Formula	Space group	System	Functional	Remark	Result
TlHf2TiS6	P-62m	(0001) surface, another cut	r²SCAN	-	surface energy 0.1 J/m²
cubic Au₂AgTh	Fm3̄m	-	r²SCAN	-	calculated band gap 0.0 eV
Cl/Si(111) at −1.5% strain	-	-	VASP (PBE)	-	grafting energy -0.556 eV per site; ionisation potential 5.56 eV; electron affinity 5.12 eV
EuCo2P2	I4/mmm	-	r²SCAN	the magnetic order is undecided	largest atomic moment 6.73 μB; magnetisation 1.23 T; size of the spin polarisation at Fermi level 37 %; lead of parallel spins over the best other order 5 meV per magnetic atom